Calculated properties

r2SCAN+rVV10 run on non-crystalline SiOₓ of composition x = 1.75 (Si40O70 cell), one HF molecule, at one cell's bottleneck, in a ring of 7 Si and 5 O atoms, centred 2 Å from the nearest atom of the undisturbed glass, closest contact H to O 1.42 Å (remark: not checked against measurements; the glass is a bond-switching model) finished: permeation energy barrier ΔE_perm (top of the easiest pathway through the glass, with the free gas as zero) = 0.28 eV, diffusion barrier (highest point on the lowest-barrier path through the glass, relative to the lowest-energy site) = 0.86 eV, zero-point energy correction to the permeation barrier = 0.08 eV
LAK on r2SCAN geometries run on bulk GaSb (F-43m) in which 3.12% of the gallium sites are occupied by lead (impurity density 5.5×10²⁰ cm⁻³), periodic array of neutral dopants, at the undoped r2SCAN+rVV10 lattice, no spin-orbit coupling (remark: not checked against measurements; its carriers are neither clearly free nor bound) finished: calculated shift in bandgap energy from the undoped to the doped crystal (host-like band edges) = -0.063 eV
transition-state theory on RPBE with PBEsol's prefactor run on a single Cr adatom at an A step (with a square microfacet) of Pd(111) (remark: the same calculation in r2SCAN+rVV10 missed its lab check on barriers; the slab's magnetism may be an artefact; the prefactor is assumed, and may be tenfold off) finished: step-down rate per path via exchange with a step-edge atom at 25 °C = 4.2e+09 s⁻¹, step-down rate per path via exchange with a step-edge atom at 100 °C = 1.5e+10 s⁻¹, step-down rate per path via exchange with a step-edge atom at 250 °C = 6.3e+10 s⁻¹
harmonic transition-state theory on r2SCAN+rVV10//rev-vdW-DF2 run on the reaction CH3OH* → CH3O* + H* on Ru(0001) precovered with 2.9 CH2CHCH2 per nm², 1.02 nm² cell (remark: the same calculation in rev-vdW-DF2 missed its lab check on clean surfaces' barriers; any barrier to entering the layer is left out) finished: log10 of the reactive uptake coefficient at 300 °C, excluding site blocking by the layer = -1.3
PBEsol run on diffusion of the pair of substitutional S and a vacancy on Ir sites along the Σ3 (112)[1-10] symmetric tilt grain boundary in CsCl-type IrAl (remark: not checked against measurements; a lower path may exist) finished: activation energy for migration along [1-10] = 3.86 eV
PBE0-D3(BJ)/SMD//B3LYP-D4 with 12 explicit outer waters run on aqueous-phase substitution reaction [VO2(C2H4O2)(H2O)3]⁺ + C2H4O2 → [VO2(C2H4O2)2(H2O)2]⁺ + H2O, ligand, in any protonation state: acetate (remark: not checked against measurements, and ωB97M-V/SMD's mean absolute error on binding constants is 2.5 log units) finished: log K at 25 °C = -3.2
PBEsol ΔSCF on r2SCAN+rVV10 geometries run on (0001) surface of β-Si3N4 with NH2 and NH coverages of 6.0 and 6.0 nm⁻², N atom (in C12H29N3Ta; bonded to C and Ta) of the adsorbed product of the step N-H* + Ta(NtBu)(NEt2)3 → N-Ta(NtBu)(NEt2)2* + HNEt2, coverage 0.67 per nm² (remark: its lab check passed, but had no case like this; the product may have lower forms) finished: N 1s binding energy (referenced to the vacuum level of the adsorbate-free surface, calibrated to one measured line) = 400.99 eV, E_B(N 1s) − E_B(substrate N 1s) = 0.43 eV
RPBE//rev-vdW-DF2 run on reaction Mo((CH3)3CN)2(N(CH3)2)2(g) + 2 SiH2I2(g) → MoSi2(s) + 2 CH3C(CH2)CH3(g) + 2 CH3NCH2(g) + 4 H2(g) + 2 I2(g) + N2(g) (remark: this method missed its lab check, putting depositions too far uphill) finished: E_elec(products) − E_elec(reactants) = 3.81 eV, reaction free energy at 200 °C with each gas at 1 bar = -2.13 eV, reaction free energy at 300 °C with each gas at 1 bar = -3.19 eV, reaction free energy at 400 °C with each gas at 1 bar = -4.25 eV
r2SCAN run on amorphous indium gallium zinc oxide with an atomic ratio of In:Ga:Zn = 1:1:2, O atom (bonded to 2 Ga and 1 Zn; to 1 In, 1 Ga and 2 Zn without the defect; 1.93 Å from the defect) at an O vacancy (charge +2; the missing O was bonded to 1 In and 2 Ga; nearest metals Ga at 1.8 Å, In at 2.4 Å, Ga at 2.7 Å, Ga at 3.2 Å and In at 3.6 Å) (remark: not checked against measurements; a learned potential made the glass; without the cell's charged background, about 0.2 eV higher per unit of positive charge; with the core hole its sign may differ) finished: initial-state O 1s binding energy relative to the average for oxygen in the defect-free film = 0.90 eV, initial-state O 1s core-level binding energy shift relative to the same atom in the defect-free structure = 0.46 eV
RPBE//rev-vdW-DF2 run on breakdown of Al(CH3)3* into Al(CH3)2* and CH3* on an Mo(321) surface carrying a preadsorbed Cl layer of 7.2 atoms per nm², 1.11 nm² cell (remark: the layer rearranges into a higher form than its reference, and a lower one may exist; the clean surface's value is doubtful) finished: change in transition-state energy from the clean surface, with both energies relative to the gas = 2.68 eV
ωB97X-D3(BJ) run on ZrCl4 + CH3CH2OH → Zr(CH3CH2O)Cl3 + HCl protolysis transition state in the gas phase, singlet path finished: absolute value of the imaginary frequency = 444 cm-1, Hirshfeld group charge Q of the atoms originating from the first reactant = -0.05 e
r2SCAN with HSE06 band edges run on luzonite-type Ga3AlAs4, substitutional vanadium on the Ga site, an ordered alloy, in the growth that favours it most, with chemical potentials relative to the elements of -0.57 eV for V and -0.15 eV for Ga (remark: not checked against measurements) finished: defect formation energy ΔH_D,q (q = +2, E_F = E_V) = 1.89 eV, defect formation energy ΔH_D,q (q = 0, E_F = E_V) = 1.20 eV, defect formation energy ΔH_D,q (q = -1, E_F = E_V) = 2.65 eV, defect formation energy ΔH_D,q (q = -2, E_F = E_V) = 4.89 eV, formation energy (E_F = E_g/2) = 1.20 eV
r2SCAN ΔSCF on r2SCAN+rVV10 geometries run on hydroxylated wurtzite ZnO(0001) (5.6 bridging OH/nm²), Cl atom (bonded to Al) of intact adsorbed AlCl3, coverage 0.92 per nm² (remark: its lab check passed, but had no case like this; the slab has an unscreened polarization field; partly dissociated, with a bond stretched by over 18%; the slab's own field lowers the top's lines by roughly 0.2 eV against the substrate's; at best metastable, as a reacted form is lower; a bond of the surface opens) finished: Cl 2p3/2 binding energy (referenced to the vacuum level of the adsorbate-free surface, calibrated to one measured line) = 201.77 eV
r2SCAN ΔSCF on r2SCAN+rVV10 geometries run on pristine β-Ga2O3(010), C atom (in C4F5; bonded to F and 2 C, and to O of the surface) of reacted hexafluorobutadiene (split into F (on Ga) and C4F5 (on Ga and O)), coverage 0.73 per nm² (remark: not checked against measurements; the surface is metastable, as it has a lower form; other products may be lower) finished: ΔBE(C 1s) vs. gas-phase C4F6 C bonded to 2 C and F = 0.10 eV, initial-state part of the C 1s shift (relative to C bonded to 2 C and F in gaseous C4F6) = 1.66 eV, final-state (screening) part of the C 1s shift (relative to C bonded to 2 C and F in gaseous C4F6) = -1.56 eV
HSE06 on r2SCAN geometries run on amorphous gallium zinc oxide with an atomic Ga:Zn ratio of 1:2, O atom (neighbours Ga at 1.86 Å (which has 4 O), Ga at 1.98 Å (5 O), Zn at 2.02 Å (3 O); 2.98 Å from the defect) at an O vacancy holding one H (charge 0; as H on metal; the missing O was bonded to 1 Ga and 3 Zn; nearest metals Ga at 2.0 Å, Zn at 2.0 Å, Zn at 2.3 Å, Zn at 2.4 Å and Ga at 3.6 Å) (remark: a learned potential made the glass; this form is never the stable one in HSE06) finished: s contribution to the local spin moment in the PAW sphere = 0.006 electrons, on-site p spin magnetisation within the PAW radius = 0.048 electrons
RPBE run on Ni diffusion along the Σ3(112)[1-10] symmetric tilt GB in fcc Al (remark: the same calculation in r2SCAN missed its lab check) finished: migration energy of the Ni–vacancy pair on Al sites along [1-10] = 0.92 eV, migration energy of the Ni–vacancy pair on Al sites along [11-1] = 1.15 eV, Ni interstitial(cy) migration barrier along [1-10] = 0.71 eV
TASK run on a Ge vacancy near the interface of SiO2 on Si0.75Ge0.25(110) strained to Si, 2.8 Å into the Si0.75Ge0.25 from interface 1, at a site bonded to 4 Si (remark: one site in one model; shallow levels aren't counted; the defect moves or rebonds away from this site; includes a wider rearrangement of the stack; its rebonding leaves an atom further out short of a bond) finished: lowest-energy charge state with the Fermi level at the Si0.75Ge0.25 valence band edge = 0.00 e, most stable defect charge when the Fermi energy is at the bottom of the Si0.75Ge0.25 conduction band = -3 e
PBEsol run on polar orthorhombic (Pca21) Hf0.5Zr0.5O2 with C on 3.12% of the anion sites and compensating vacancies on 3.12% of the O sites, stress-free, one quasi-random Hf16Zr16C2O60 cell (remark: not checked against measurements) finished: unit-cell dimension a = 5.215 angstrom, unit-cell parameter b = 5.059 angstrom, c = 5.078 angstrom
binary-encounter-Bethe (BEB) theory on G0W0 levels//ωB97X-D3(BJ) run on gaseous AlMe2(OSiMe3), name: dimethyl(trimethylsiloxo)aluminium (remark: not checked against measurements) finished: total EI cross section (70 eV) = 24.2 Å², total EI cross section (100 eV) = 23.2 Å², total EI cross section (200 eV) = 18.1 Å², total EI cross section (500 eV) = 10.4 Å², total EI cross section (1000 eV) = 6.29 Å²
r2SCAN ΔSCF on HSE06 geometries run on nitrided SiO2 on the polar faces of 4H-SiC, C atom (bonded to 1 F at 1.43 Å and 3 Si at 1.90 to 1.96 Å; bonded to the added F; 0.9 Å into the 4H-SiC from the interface at the C face (000-1) of 4H-SiC) at a C dangling bond (backed by three Si) with added F (charge 0; 0.2 Å into the 4H-SiC from the interface at the C face (000-1) of 4H-SiC) in a stack (remark: atoms' shifts narrowly missed their lab check; one small model of the interface) finished: C 1s binding energy shift with respect to the same atom without the defect = 1.97 eV
a mean-field microkinetic model on r2SCAN+rVV10//rev-vdW-DF2 (worse than guessing on published processes) run on thermal ALD of CuAl on Al/Cu-terminated η2-CuAl(001) (axes b < c < a) from Cu(hfac)2, then Al(N(CH3)2)3, then H2, doses: 10 Pa for 2 s then 100 Pa for 10 s then 100 Pa for 10 s, with 5 s purges, hfac: hexafluoroacetylacetonate (remark: this model missed its lab check; the precursor already loosens a ligand as it lands; the model has no sink for the precursor's carbon, so any that stays limits growth; saturation is unsure, as dense layers rebuild the surface; no growth of CuAl, with solid Al2O3 favoured; that may be false, as this functional puts deposition too far uphill; the co-reactant alone keeps depositing its own metal) finished: net areal density of Al atoms added per cycle at 200 °C = 0.00 atoms/nm², net areal density of Cu atoms added per cycle at 200 °C = 0.00 atoms/nm², net areal density of Al atoms added per cycle at 400 °C = 0.00 atoms/nm², net areal density of Cu atoms added per cycle at 400 °C = 0.00 atoms/nm²
r2SCAN-D4//ωB97X-D3(BJ) run on reactant complex (RC) for the insertion reaction IrCl(CO)3 + SiF2 → Ir(SiClF2)(CO)3 in the gas phase, singlet (remark: not checked against measurements) finished: relative enthalpy at 298 K (vs. separated reactants) = -99.7 kJ/mol
LDA on r2SCAN+rVV10 geometries run on short-circuited Rh(111)/Pca2_1-HfO2(001)/Rh(111) heterostructure, 8 cation planes thick, fcc Rh strained to fit the film, abrupt single-domain model, polarization counted from cubic fluorite (remark: the same calculation in HSE06 missed its lab check; the electrode is strained by up to 5.8%) finished: hole barrier Φ_h at the interface with positive bound polarization charge = 1.62 eV
r2SCAN on HSE06 geometries run on tetragonal strontium titanium oxide [I4/mcm, No. 140], substitutional vanadium on the Ti site, charge 0, spin 1/2, about C1 symmetry, nucleus: V with 6 O at 1.75 to 2.02 Å, part of the defect and with the most spin (remark: transition-metal guests' couplings missed their lab check; some of the distortion may be the host's own; the orbital term is left out, and may be large) finished: A_iso(⁵¹V) = -93.1 MHz, ⁵¹V anisotropic hyperfine coupling constant b (A_∥ = A_iso + 2b) = -92.7 MHz
RPBE run on C diffusion along the Σ7 (321)[-111] symmetric tilt grain boundary in fcc Ir (remark: the same calculation in r2SCAN missed its lab check) finished: activation energy for migration of interstitial C along [-111] = 0.65 eV, activation energy for migration of interstitial C along [1-45] = 1.05 eV
HSE06 run on extra O atom at an interstitial site near the amorphous ZrO2/amorphous Al2O3 interface, 5.3 Å into the amorphous ZrO2 from interface 1, bonded to 3 Zr at charge +2, bonded to 3 Zr at charge -2 (remark: one site in one model; a metastable level; not converged with the cell's size; its depth differs with its charge; this method missed its lab check) finished: (-1/-2) charge transition level above the VBM of amorphous ZrO2 = 1.47 eV, (-1/-2) charge transition level below the CBM of amorphous ZrO2 = 3.59 eV, (-1/-2) charge transition level above the VBM of amorphous Al2O3 = 1.50 eV, (-1/-2) charge transition level below the CBM of amorphous Al2O3 = 3.94 eV
PBEsol run on Q³ α-cristobalite SiO2(101) surface (4.9 SiOH nm⁻²), band of the O-H stretch of weakly hydrogen-bonded OH bonded to Hf and Si (one mode per cell) at the reacting site after the step Hf-O-H* + TiCl4 → Hf-O-TiCl3* + HCl (earlier: HfCl4 binds at O-H and loses Cl as HCl, then H2O replaces the grafted group's Cl with OH, releasing HCl (three times)), 1.6 nm² cell (remark: not checked against measurements; the product may have lower forms) finished: I_IR per cell (E ⊥ surface) = 35 km/mol
PBE0-D3(BJ)/SMD//B3LYP-D4 run on In–O bond cleavage in In(OH)2(H2O)-OIn(OH)2(H2O) (a cluster model of In2O3) by Cl⁻ in aqueous solution, 3 further explicit waters, etchant at 1 mol/L, a path on which the metal first binds the new group (remark: this method missed its lab check; the change with temperature is unreliable; the metal has fewer neighbors than in many solids, so may react far more easily than its film; the metal may hold too few waters; ωB97M-V's barriers on metals are below measured ones; forms with a further bridge, which can be much lower, were left out) finished: lg(k/s⁻¹) per bond from Eyring theory at 80 °C and c(etchant) = 1 mol/L = 7.4
rev-vdW-DF2 run on adsorbed SiH4 on Si-terminated TaSi2(10-12) carrying 15.7 pre-adsorbed F per nm², 1.53 nm² cell (remark: this method missed its lab check on clean surfaces; the surface itself rearranges; the layer rearranges into a lower form than its reference; an adsorbed state may be short-lived; it may split as it lands; the layer has a lower arrangement that the search missed; the search may have missed a lower arrangement of the layer; may include a further rebuilding of the surface; the clean surface was searched harder than the layer; it binds differently on the clean surface) finished: change in E_ads with respect to the pristine surface (positive = less strongly bound) = 0.55 eV
G₀W₀@r2SCAN + r2SCAN+rVV10 relaxation energies run on wurtzite cadmium selenide [P6_3mc, No. 186], substitutional Pb on the Cd site (Pb_Cd) (remark: spin-orbit coupling matters here, and is left out; a charge may not be stable; not converged with the cell's size; not checked against measurements) finished: ε(+2/+1) − E_v = 0.31 eV
HSE06 on r2SCAN geometries run on Si3Ge (space group P-4m2) in which Pb replaces 6.25% of the Ge atoms (7.5×10²⁰ cm⁻³), ordered alloy, periodic array of neutral dopants, at the undoped r2SCAN lattice, no spin-orbit coupling (remark: this method missed its lab check) finished: calculated shift in bandgap energy from the undoped to the doped crystal (host-like band edges) = -0.101 eV
r2SCAN on r2SCAN+rVV10 geometries run on non-crystalline InGaZnO4 carrying 6.9 OH per nm² of surface, adsorbed product of the step O-H* + O-Ta(NtBu)(NEt2)2* → (O)2Ta(NtBu)(NEt2)* + HNEt2 (earlier: Ta(NtBu)(NEt2)3 binds at O-H and loses NEt2 as HNEt2), coverage 0.86 per nm² (remark: one small patch, and a learned potential made the glass; the surface is metastable, as it has a lower form; the product may have lower forms) finished: vacuum-level shift upon adsorption (vs. the adsorbate-free surface) = 0.28 eV